DFT results

## MoO5W (I4mm)
DFT (LDA) results
remark: doubtful: it includes the strain energy of another functional's geometry
heat of formation: -2.2 eV atom⁻¹

## B2 RuTa (Pm-3m)
AM05 results
density of states within about 0.2 eV of the Fermi energy: 1.459 states/eV per atom
mean carrier speed at the Fermi energy: 3.367 10⁵ m/s